Formula  Case  Functional  Remark  Result
gaseous W(NMe2)  name: (dimethylamido)tungsten  PBE0-D3(BJ)//ωB97X-D3(BJ)  not checked against measurements  VIE 6.15 eV; adiabatic ionization energy (AIE) 6.14 eV; vertical electron affinity (VEA) 0.29 eV; AEA 0.46 eV; vertical detachment energy of the anion 0.67 eV
gaseous IrCp(CO)(OH2)  name: aqua(carbonyl)(cyclopentadienyl)iridium  PBE0-D3(BJ)//ωB97X-D3(BJ)  not checked against measurements  VIE 6.38 eV; adiabatic ionization energy (AIE) 6.20 eV; vertical electron affinity (VEA) 0.23 eV; adiabatic EA (anion relaxes to weakly associated fragments) 1.32 eV; vertical photodetachment energy of the anion (loosely associated fragments) 2.15 eV
gaseous POCl3  name: phosphoryl chloride  CCSD(T)//ωB97X-D3(BJ)  not checked against measurements  VIE 11.91 eV; adiabatic ionization energy (AIE) 11.16 eV; AEA 1.54 eV; vertical detachment energy of the anion 3.40 eV
gaseous SnMe2(OMe)2  name: dimethoxodimethyltin  B2GP-PLYP-D3(BJ)//ωB97X-D3(BJ)  not checked against measurements  VIE 9.62 eV; adiabatic ionization energy (AIE) 8.77 eV; AEA 0.11 eV; vertical detachment energy of the anion 1.85 eV
gaseous BH2(NMe3)  name: dihydrido(trimethylamine)boron  CCSD(T)//ωB97X-D3(BJ)  not checked against measurements  VIE 5.69 eV; adiabatic ionization energy (AIE) 5.13 eV
gaseous Sc(OMe)  name: methoxoscandium  ωB97M-V//ωB97X-D3(BJ)  not checked against measurements; unsure, as CCSD(T) disagrees; not a one-electron transition, so may not be a spectrum's first strong band  VIE 6.12 eV
gaseous AlMe(Me-amd)  name: (N,N'-dimethylacetamidinato)(methyl)aluminium  r²SCAN-D4//ωB97X-D3(BJ)  not checked against measurements  VIE 6.09 eV; adiabatic ionization energy (AIE) 5.06 eV; vertical electron affinity (VEA) -0.04 eV; AEA 0.26 eV; vertical detachment energy of the anion 0.63 eV
gaseous Se(SMe)2  name: bis(methanethiolato)selenium  CCSD(T)//ωB97X-D3(BJ)  not checked against measurements  VIE 8.63 eV; adiabatic ionization energy (AIE) 8.09 eV; AEA 0.79 eV; vertical detachment energy of the anion 1.94 eV
gaseous YFCl2  name: dichlorofluoroyttrium  PBE0-D3(BJ)//ωB97X-D3(BJ)  not checked against measurements  VIE 11.12 eV; adiabatic ionization energy (AIE) 10.33 eV; vertical electron affinity (VEA) 1.28 eV; AEA 1.38 eV; vertical detachment energy of the anion 1.59 eV
gaseous MgMe2  name: dimethylmagnesium  ωB97M-V//ωB97X-D3(BJ)  not checked against measurements  VIE 8.77 eV; adiabatic ionization energy (AIE) 8.34 eV
gaseous ScMe2  name: dimethylscandium  B2GP-PLYP-D3(BJ)//ωB97X-D3(BJ)  not checked against measurements  VIE 6.17 eV; adiabatic ionization energy (AIE) 6.06 eV; vertical electron affinity (VEA) 0.72 eV; AEA 0.78 eV; vertical detachment energy of the anion 0.78 eV
gaseous TeF6  name: tellurium hexafluoride  r²SCAN-D4//ωB97X-D3(BJ)  not checked against measurements  VIE 14.38 eV; adiabatic ionization energy (AIE) 14.44 eV; vertical electron affinity (VEA) 1.60 eV; vertical detachment energy of the anion 4.06 eV
gaseous RhBr3  name: rhodium tribromide  PBE0-D3(BJ)//ωB97X-D3(BJ)  not checked against measurements; a ground state's spin is unsure  VIE 9.31 eV; vertical electron affinity (VEA) 2.99 eV; AEA 4.08 eV
gaseous Sb(CF3)2  name: bis(trifluoromethyl)antimony  PBE0-D3(BJ)//ωB97X-D3(BJ)  not checked against measurements  VIE 9.40 eV; IE_ad (rearranged cation structure) 8.68 eV; vertical electron affinity (VEA) 2.20 eV; AEA 2.34 eV; vertical detachment energy of the anion 2.51 eV
gaseous Hf(NEtMe)  name: (ethylmethylamido)hafnium  ωB97M-V//ωB97X-D3(BJ)  not checked against measurements  VIE 5.97 eV; adiabatic ionization energy (AIE) 5.82 eV
gaseous MoOF4  name: tetrafluorooxomolybdenum  B2GP-PLYP-D3(BJ)//ωB97X-D3(BJ)  not checked against measurements  VIE 14.68 eV; adiabatic ionization energy (AIE) 13.16 eV; vertical electron affinity (VEA) 2.65 eV; AEA 3.27 eV; vertical detachment energy of the anion 3.63 eV